Calculated properties

Q: What does r²SCAN+rVV10 give for the etch step (*O)2SiF2 + H(g) → (*O)SiHF2 + *O• (H• breaking the Si-O back bond, from the Si side; once the site has reacted with 1 HF) on α-cristobalite SiO2(101) with 4.9 single silanols per nm² (1.63 nm² cell)?
A: The atomic charge of the reacting O atom at the transition state from Bader analysis is -1.21 e, the atomic charge of the reacting Si atom at the transition state from Bader analysis is 3.29 e and the atomic charge of the reacting H atom at the transition state from Bader analysis is -0.61 e.

Q: What does r²SCAN+rVV10 give for the reaction O-H* + MoO2Cl2 → O-MoO2Cl* + HCl at a full inhibitor layer of methanethiol (bound by MeSH + OH* → CH3S* + H2O; 4.5 per nm²) on amorphous Al2O3 with 7.2 OH per nm² (1.11 nm² cell) (remark: one patch of a glass that a learned potential made; the slab has a lower form)?
A: The atoms-in-molecules (AIM) charge of the reacting O atom at the transition state is -1.30 e, the atoms-in-molecules (AIM) charge of the reacting H atom at the transition state is 0.56 e, the atoms-in-molecules (AIM) charge of the reacting Mo atom at the transition state is 2.54 e and the atoms-in-molecules (AIM) charge of the reacting Cl atom at the transition state is -0.62 e.

Q: What does r²SCAN+rVV10 give for the reaction O-H* + Hf(MeCp)2Me(OMe) → O-Hf(MeCp)2(OMe)* + CH4 (Hf(MeCp)2Me(OMe) = methoxo(methyl)bis(methylcyclopentadienyl)hafnium) at a full inhibitor layer of acetic acid (bound by AcOH + OH* → C2H3O2* + H2O; 6.7 per nm²), less one molecule per cell, on a-HfO2 (6.7 OH/nm²) (supercell area of 1.19 nm²) (remark: a spectator ligand has slipped on or left its metal; a surface atom is drawn up, over an unknown barrier; an unconfirmed saddle; one patch of a glass that a learned potential made)?
A: The atoms-in-molecules (AIM) charge of the reacting O atom at the transition state is -1.29 e, the atoms-in-molecules (AIM) charge of the reacting H atom at the transition state is 0.52 e, the atoms-in-molecules (AIM) charge of the reacting Hf atom at the transition state is 2.41 e and the atoms-in-molecules (AIM) charge of the reacting C atom at the transition state is -0.48 e.

Q: What does r²SCAN+rVV10 give for the reaction [C2H3O2]* + Mo(CO)6 → [C2H3O2]Mo(CO)5* + CO at a full inhibitor layer of acetic acid (bound by AcOH + NH2* → C2H3O2* + NH3; 4.3 per nm²), less one molecule per cell, on amorphous Si3N4 with 4.3 NH2 and 4.3 NH per nm² (1.16 nm² cell) (remark: one patch of a glass that a learned potential made; the slab has a lower form)?
A: The atoms-in-molecules (AIM) charge of the reacting O atom at the transition state is -1.25 e, the atoms-in-molecules (AIM) charge of the reacting Mo atom at the transition state is 1.48 e and the atoms-in-molecules (AIM) charge of the reacting C atom at the transition state is 1.14 e.

Task: estimate the r²SCAN+rVV10 result for the reaction O-H* + HfCp2Me2 → O-Hf(C5H5)2Me* + CH4 (HfCp2Me2 = bis(cyclopentadienyl)dimethylhafnium) on a-Ta2O5 (4.7 OH/nm²) (supercell area of 1.27 nm²) (remark: one patch of a glass that a learned potential made; the saddle covers only part of the step; the slab has a lower form).
Answer: atoms-in-molecules (AIM) charge of the reacting O atom at the transition state -1.14 e, atoms-in-molecules (AIM) charge of the reacting H atom at the transition state 0.49 e, atoms-in-molecules (AIM) charge of the reacting Hf atom at the transition state 2.17 e and atoms-in-molecules (AIM) charge of the reacting C atom at the transition state -0.50 e